First-principles data

With r²SCAN+rVV10, we obtain for a free-standing (011) film of 7 cation layers cut from non-polar orthorhombic (Pbcn) ZrO2 (indexed on a 5.0 × 5.6 × 5.2 Å cell, bare) (remark: not checked against measurements; the Pbcn crystal isn't quite a minimum; the film left that phase as it relaxed, and what it became depends on the search) an excess stress per face along the cell's 5.03 Å edge (positive if tensile) of -4.22 N/m, an excess stress per face perpendicular to the cell's 5.03 Å edge (positive if tensile) of -1.00 N/m and a magnitude of the shear excess stress per face along the cell's 5.03 Å edge of 0.28 N/m.
With PBEsol + Boltzmann transport with a constant mean free path, we obtain for YMgTl (P-62m) (r2SCAN structure) (remark: the same calculation in r2SCAN missed its lab check; the mean Hall coefficient's sign depends on the scattering that is assumed; so anisotropic that a polycrystal's value can lie far from the mean) an ordinary weak-field Hall coefficient at 295 K (negative if electron-like) (field along a) of -68.4 ×10⁻¹⁰ m³/C, an ordinary weak-field Hall coefficient at 295 K (negative if electron-like) (field along c) of 57.4 ×10⁻¹⁰ m³/C and an ordinary weak-field Hall coefficient at 295 K (negative if electron-like) (averaged over directions) of -26.4 ×10⁻¹⁰ m³/C.
With r²SCAN+rVV10//rev-vdW-DF2, we obtain for H2* dissociation to 2 H* on CH2CHCH2/Mo(110) at a coverage of 2.7 CH2CHCH2/nm² (slab cell with a surface area of 1.12 nm²) (remark: the same calculation in rev-vdW-DF2 missed its lab check on clean surfaces' barriers) an activation barrier from the adsorbed reactant of 0.00 eV, a reverse activation barrier from the separately adsorbed products of 1.12 eV, an energy of the transition state relative to the gas-phase reactant of -0.53 eV and an energy of the transition state less that on the clean surface, both relative to the gas of -0.08 eV.
With LDA + Landauer transport, we obtain for Co at the (11-23)[1-100] symmetric tilt grain boundary in hcp Ru (substituting for Ru, 3.63 solute atoms per nm²) (remark: the same calculation in r2SCAN missed its lab check on pure metals' clean boundaries; the solute changed the boundary's structure; what a magnetic solute adds depends strongly on the functional; the functionals differ on the solute's moment; may not be converged) a specific resistance of one spin channel alone (spin up) of 1.23 fΩ m² and a specific resistance of one spin channel alone (spin down) of 1.27 fΩ m².
With scalar-relativistic r²SCAN, we obtain for an isolated pair of neutral Al and Hf atoms (lowest electronic state found, spin-unrestricted) a net number of unpaired spins (1.2 Å apart) of 1, a net number of unpaired spins (1.3 Å apart) of 1, a net number of unpaired spins (1.4 Å apart) of 1, a net number of unpaired spins (1.5 Å apart) of 1, a net number of unpaired spins (1.6 Å apart) of 1 and a net number of unpaired spins (1.8 Å apart) of 1.
With PBE0-D3(BJ)//ωB97X-D3(BJ), we obtain for the gas-phase ion-pair formation e⁻ + IrF3(NH2) → IrF2(NH2)⁺ + F⁻ + e⁻ (remark: not checked against measurements) a thermochemical threshold energy at 0 K of 9.31 eV.
Calculations on F on O's site in MgO (Fm-3m) (in the growth that favours it most, with chemical potentials relative to the elements of -5.76 eV for F and -5.95 eV for O) with r²SCAN with HSE06 band edges (remark: not checked against measurements) yield a formation energy with Fermi level at valence band top (charge +1) of -3.69 eV and a formation energy with Fermi level in mid gap of -0.42 eV.
With rev-vdW-DF2, we obtain for HCl adsorbed on Co/Si-terminated CoSi(100) precovered with 8.5 Cl per nm² (1.17 nm² cell) (remark: the surface itself rearranges) a Cl-H bond length within the adsorbate of 1.30 Å.
Calculations on the etch step *IrF3 + *F → IrF4(g) (the Ir is an adatom, and takes F from the terrace) on Ir(111) with 8.8 F per nm² on its terrace (1.02 nm² cell) with RPBE//r²SCAN+rVV10 (remark: not checked against measurements) yield an activation barrier of 0.94 eV and a reverse barrier (from the adsorbed products) of 0.20 eV.
Calculations on the gas-phase dissociative electron attachment e⁻ + BCl3(NMe3) → BCl2(NMe3) + Cl⁻ with ωB97M-V//ωB97X-D3(BJ) (remark: not checked against measurements) yield a thermochemical threshold energy at 0 K of 1.49 eV.
Calculations on the intermediate in the aqueous cleavage of the Si-Ge bond of Si(GeH3)(OH)2-GeH3 (a cluster model of SiGe) by acid hydrolysis with H3O⁺ (3 further explicit waters, etchant at 1 mol/L, direct path with no adduct; at this point: with the bond broken and a new group on the center) with B3LYP-D4/C-PCM yield a Si-Ge distance (bond to the leaving group) of 4.248 Å.
With r²SCAN ΔSCF, we obtain for Bi on Si's site next to interstitial F in diamond cubic Si (Fd-3m) (charge 0, atom: Bi with 4 Si at 2.62 to 2.75 Å, part of the defect) (remark: such values missed their lab check, which had only other elements; one k-point can split like atoms by about 0.3 eV; the frozen core may make Bi's shifts too large) a core-level Bi 4f binding-energy shift (relative to Bi on Si's site at charge +1) of -0.63 eV, an initial-state part of the Bi 4f shift (relative to Bi on Si's site at charge +1) of -0.63 eV and a final-state (screening) part of the Bi 4f shift (relative to Bi on Si's site at charge +1) of 0.00 eV.
Calculations on the removal of one surface atom as TiBr4(g) on pristine rutile TiO2(110) after adsorption of 3.5 HBr/nm² (1.15 nm² slab cell) with r²SCAN+rVV10 (remark: not checked against measurements; an upper bound; sensitive to the slab's thickness) yield a removal energy (at the easiest site found, with any ligands taken from the surface) of 4.95 eV.
With RPBE//r²SCAN+rVV10, we obtain for the etch step (*N)2(*NH)Si(NH2) + H2O(g) → (*N)(*NH)Si(NH2)(OH) + *NH (H2O breaking the Si-N back bond (to *N)) on β-Si3N4 (0001) slab with 6.0 surface NH2 and 6.0 surface NH per square nanometer (1.50 nm² slab cell) (remark: r2SCAN+rVV10 missed its lab check on barriers; the saddle may be that of another motion) an activation barrier (from the adsorbed state) of 2.44 eV, a transition-state energy (relative to the separated reactants) of 2.25 eV and a reverse barrier of 0.43 eV.
Calculations on a Ga atom (bonded to 4 O and 1 H; to 4 O without the defect; 1.80 Å from the defect) at interstitial H (charge -1; as H on metal; nearest metals Zn at 1.7 Å, Ga at 1.8 Å, Zn at 2.7 Å, Ga at 2.9 Å and Zn at 3.0 Å) in InGaZnO4 in the amorphous phase with HSE06 on r²SCAN geometries (remark: such values missed their lab check; a learned potential made the glass; usually not the lowest form at this charge) yield a quadrupole coupling C_Q of ⁷¹Ga of 20.9 MHz.
Calculations on the reaction MoF6* + SiI3* → MoF5* + SiFI3* on Si-terminated tetragonal MoSi2(112) with harmonic transition-state theory on r²SCAN+rVV10//rev-vdW-DF2 (remark: the same calculation in rev-vdW-DF2 missed its lab check on barriers; an adsorbate has partly split; only an estimate, as no saddle converged; further bonds break past the saddle) yield a log10 of the backward rate constant in s⁻¹ (300 °C, per site at unit coverages) of -8.6.
Calculations on Rh_Si-V_Si pair in Rh2Si (Pnma) with r²SCAN + transition-state theory with r²SCAN vibrations (remark: this method missed its lab check on diffusion in compounds; a lower path may exist) yield a log10 of the defect's own diffusion coefficient in cm²/s at 300 °C (along a) of -23.9.
Calculations on gaseous WMe4 (name: tetramethyltungsten) with binary-encounter-Bethe (BEB) theory on Hartree-Fock orbitals with an ωB97M-V threshold (remark: not checked against measurements; Hartree-Fock's electronic state may differ from DFT's) yield a peak total electron-impact ionization cross section of 18.3 Å² and an electron energy at the peak of the ionization cross section of 70 eV.
Calculations on the reconstructed clean β-Ga2O3(010) surface after adsorption of 7.3 HCl molecules per nm² (1.37 nm² slab cell) with r²SCAN+rVV10 (remark: a rebuilt layer, which a real surface needn't reach) yield a mean Bader charge (added H bonded to 1 O) of 0.62 e and a mean H-O bond length (added H bonded to 1 O) of 0.977 Å.
Calculations on Nb5Ni4P4 (I4/m) (r2SCAN-optimized geometry) with r²SCAN + Boltzmann transport with a constant relaxation time (remark: this method missed its lab check on Hall coefficients for a constant mean free path; a component's sign depends on the scattering that is assumed) yield an ordinary weak-field Hall coefficient at 295 K (negative if electron-like) (field along a) of 0.508 ×10⁻¹⁰ m³/C, an ordinary weak-field Hall coefficient at 295 K (negative if electron-like) (field along c) of -0.767 ×10⁻¹⁰ m³/C and an ordinary weak-field Hall coefficient at 295 K (negative if electron-like) (averaged over directions) of 0.083 ×10⁻¹⁰ m³/C.
With GGA-PBEsol, we obtain for F in an interstitial position in cubic In2O3 (at the global minimum of its migration energy profile) (remark: not checked against measurements) a lowest principal value of the elastic dipole (positive if it expands the crystal) (charge -1, Fermi level at the valence band top) of 4.1 eV, a middle principal value of the elastic dipole (positive if it expands the crystal) (charge -1, Fermi level at the valence band top) of 7.4 eV and a highest principal value of the elastic dipole (positive if it expands the crystal) (charge -1, Fermi level at the valence band top) of 7.4 eV.
Calculations on gaseous RuI2(CO)2 (name: dicarbonyldiiodoruthenium) with ωB97M-V without VV10//ωB97X-D3(BJ) yield a dipole moment of 0.61 D.
Calculations on an isolated pair of neutral Ar and Pd atoms (lowest electronic state found, relative to the separate atoms) with scalar-relativistic ωB97M-V (remark: not checked against measurements) yield an interaction energy (0.6 Å apart) of 862.3 eV, an interaction energy (0.7 Å apart) of 519.0 eV, an interaction energy (0.8 Å apart) of 306.4 eV, an interaction energy (0.9 Å apart) of 184.4 eV, an interaction energy (1 Å apart) of 114.7 eV and an interaction energy (1.1 Å apart) of 73.56 eV.
With harmonic transition-state theory on RPBE//rev-vdW-DF2, we obtain for the reaction SiOC(CH3)(CHC(CH3)(O))* → acac* + Si* on Ru/Si-terminated CsCl-type RuSi(110) (acac: acetylacetonate) a log10 of the forward rate constant in s⁻¹ (200 °C) of -1.9, a log10 of the forward rate constant in s⁻¹ (300 °C) of 0.5, a log10 of the forward rate constant in s⁻¹ (400 °C) of 2.3 and a log10 of the backward rate constant in s⁻¹ (300 °C, per site at unit coverages) of 8.8.